Calculations on polar orthorhombic (Pca21) HfO2 with Gd on 6.25% of the cation sites, Ti on 3.12% of the cation sites and compensating vacancies on 1.56% of the O sites (stress-free, one quasi-random Hf29Gd2TiO63 cell) with PBEsol (remark: not checked against measurements) yield a Hill bulk modulus of 212 GPa and a Hill shear modulus of 101 GPa. With LAK on r2SCAN geometries, we obtain for an In atom (neighbours O at 2.13, 2.13, 2.21, 2.21 and 2.30 Å; nearest metal Ga at 3.12 Å; 4.55 Å from the defect) at an O vacancy (charge +1; the missing O was bonded to 3 Ga; nearest metals Ga at 1.8 Å, Ga at 2.5 Å, Ga at 2.7 Å, In at 3.0 Å and Ga at 3.3 Å) in amorphous In-Ga oxide (In:Ga = 1:1) (remark: a learned potential made the glass; it may ionize in a larger cell; this form is never the stable one in HSE06) a net s spin on the atom (in its PAW sphere) of 0.004 electrons, a net p spin on the atom (in its PAW sphere) of 0.001 electrons and a net d spin on the atom (in its PAW sphere) of 0.000 electrons. Calculations on the reaction NbOBr(g) + e⁻ → NbBr⁺(g) + O(g) + 2e⁻ with r2SCAN-D4//ωB97X-D3(BJ) (remark: not checked against measurements) yield a thermochemical threshold energy at 0 K of 14.75 eV. Calculations on a native O interstitial adjacent to a native O interstitial (O(i)–O(i)) in low quartz (silicon(IV) oxide) (ground-state configuration in each charge state) with HSE06 (remark: the supercell may bias an open shell's anisotropy; depends on the cell's size; it may have changed its form; not checked against measurements) yield a change in formation energy at +2% biaxial strain in the (001) plane (charge 0) of -290 meV. Calculations on the reaction Rh(CH2CHCH2)(CH2CHCH)* → Rh(CH2CHCH2)* + CH2CHCH* on Rh(111) with optB88-vdW//rev-vdW-DF2 (remark: the same calculation in rev-vdW-DF2 missed its lab check; the saddle has no imaginary mode on a rigid slab) yield an activation barrier from the adsorbed reactant of 0.43 eV. With transition-state theory on rev-vdW-DF2//r2SCAN+rVV10, we obtain for the reaction Hf(NMe2)4 → C8H23HfN4* + H* (by C-H scission; Hf(NMe2)4 = tetrakis(dimethylamido)hafnium) at a full inhibitor layer of aniline (bound by aniline → C6H6N* + ½ H2; 2.0 per nm²) on W(110) (clean surface) (10 Pa gas pressure, 1.48 nm² cell) (remark: not checked against measurements; with estimated vibrations) a log10 of the reverse rate constant in s⁻¹ (250 °C) of 4.4 and a log10 of the reaction probability per collision (250 °C) of -7.1. With ωB97M-V/C-PCM//B3LYP-D4, we obtain for the oxidation of the Si–Si bond in the silicon cluster model SiH2(OH)–SiH3 by aqueous peracetic acid (reactants plus 3 explicit H2O, etchant conc. 1 M, multistep oxidative route) (remark: this method missed its lab check) a Gibbs energy of the reactant complex relative to the separated reactants (25 °C) of 24.2 kJ/mol, a Gibbs energy of the intermediate relative to the separated reactants (adduct, 25 °C) of 81.2 kJ/mol, a Gibbs energy of the second transition state relative to the separated reactants (Si-O forms, Si-Si breaks and O-O breaks, 25 °C) of 91.7 kJ/mol and a Gibbs energy of the product complex relative to the separated reactants (25 °C) of -523.0 kJ/mol. With r2SCAN on r2SCAN+rVV10 geometries, we obtain for a freestanding (011)-oriented Hf0.5Zr0.5O2 thin film 8 cation layers thick, cut from the ferroelectric orthorhombic Pca2_1 phase (spontaneous polarization along c, Hf/Zr/Hf/Zr plane sequence, top and bottom surfaces each with 3 H2O added per 37 Å²) (remark: not checked against measurements; includes the effect of the field from its faces' net charge) an excess energy per surface area (mean of both faces, relative to the crystal and free H2O at 0 K) of -0.010 J/m² and an energy relative to the bulk monoclinic (P21/c) phase and free H2O at 0 K of 51.7 meV per cation.